First-principles data

Q: What does LDA give for ordered Zn0.5Cd0.5S0.5Se0.25Te0.25 in Pm, monoclinic (remark: doubtful: it includes the strain energy of another functional's geometry)?
A: The alloy formation enthalpy from the Pm parent compounds Cd4S2SeTe and Zn4S2SeTe is 13.45 meV atom⁻¹.

Task: estimate the LDA result for ordered Zn0.75Cd0.25S0.5Se0.25Te0.25 in Cm, monoclinic (remark: doubtful: it includes the strain energy of another functional's geometry).
Answer: alloy formation enthalpy from the Pm parent compounds Cd4S2SeTe and Zn4S2SeTe 15.00 meV atom⁻¹